Computed values

We ran PBE+D3(BJ) on ordered In0.8Ga0.2Sb0.6As0.4 [Imm2] (remark: doubtful: it includes the strain energy of another functional's geometry) and found that its formation energy from the elements is -0.1 eV/atom. We ran SCAN on Pb2CdSn2Te5 (lead cadmium tin telluride) [P4mm] (remark: doubtful: it includes the strain energy of another functional's geometry) and found that its formation energy from the elements is -0.1 eV/atom. When Hf4Pt7Ge6 [Im-3m] is calculated with DFT (PBE), the formation energy from the elements is -0.6 eV/atom. When ReWTe4 (rhenium tungsten telluride) [P-6m2] is calculated with rev-vdW-DF2, the formation energy from the elements is 0.1 eV/atom. When Pt1 S2 Se2 W1 [C2/m] is calculated with DFT (LDA) (remark: doubtful: it includes the strain energy of another functional's geometry), the formation energy from the elements is -0.3 eV/atom. When ordered Mg0.5Zn0.5Se [Fd-3m] is calculated with AM05, the formation energy from the elements is -0.8 eV/atom. When Mg6S3SeTe2 [P3m1] is calculated with DFT (LDA) (remark: doubtful: it includes the strain energy of another functional's geometry), the formation energy from the elements is -1.1 eV/atom. When Al5PSb4 [R3m] is calculated with DFT (PBE), the formation energy from the elements is -0.2 eV/atom. We ran PET-OMat-S (machine-learned potential) on ordered TaW1.5Mo0.5C3 [Cm] and found that its formation energy from the elements is -0.2 eV/atom. We ran DFT (PBEsol) on MgCd3S4 [Pm] and found that its formation energy from the elements is -0.8 eV/atom. When Al1 Nb1 O8 Si2 [I-4m2] is calculated with MACE-MPA-0+D3(BJ) (machine-learned potential), the formation energy from the elements is -2.8 eV/atom. We ran PBE+D3(BJ) on HfPtS2Se2 [P2/m] and found that its formation energy from the elements is -0.9 eV/atom. When Li2BiNbO6 (lithium bismuth niobium oxide) [R-3] is calculated with DFT (PBE), the formation energy from the elements is -1.9 eV/atom. We ran LAK on cadmium metagermanate ilmenite (remark: doubtful: it includes the strain energy of another functional's geometry) and found that its formation energy from the elements is -1.7 eV/atom. When SnPtS4 (tin platinum sulfide) [P-3m1] is calculated with PBE+D3(BJ), the formation energy from the elements is -0.5 eV/atom. We ran DFT (PBEsol) on SrTiNi2Sb2 (strontium titanium nickel antimonide) [R3m] (remark: doubtful: it includes the strain energy of another functional's geometry) and found that its formation energy from the elements is -0.6 eV/atom. We ran DFT (PBE) on MnCoO2 (manganese cobalt oxide) [I41/amd] and found that its formation energy from the elements is -0.9 eV/atom. We ran MACE-MPA-0 (machine-learned potential) on sodium plumbite (Na2PbO2) [P212121] and found that its formation energy from the elements is -1.4 eV/atom. We ran DFT (LDA) on Pb2ZrTaO6 (lead zirconium tantalum oxide) [Fm-3m] (remark: doubtful: it includes the strain energy of another functional's geometry) and found that its formation energy from the elements is -2.7 eV/atom. When F4 Mo1 N2 Ti1 [Amm2] is calculated with PBE+D3(BJ), the formation energy from the elements is -1.9 eV/atom. We ran DFT (PBE) on HfNb [R-3m] and found that its formation energy from the elements is 0.2 eV/atom. When Ge3Sn [P3m1] is calculated with DFT (r2SCAN) (remark: doubtful: it includes the strain energy of another functional's geometry), the formation energy from the elements is 0.1 eV/atom. When NaMgAlO3 (sodium magnesium aluminum oxide) [C2/c] is calculated with DFT (r2SCAN), the formation energy from the elements is -2.5 eV/atom. We ran SevenNet-l3i5+D3(BJ) (machine-learned potential) on magnesium metasilicate (MgSiO3) [Cm] and found that its formation energy from the elements is -2.6 eV/atom. When MgSiO3 (enstatite (orthorhombic), Pbca) is measured, the formation enthalpy is -1545.6 kJ/mol (298.15 K).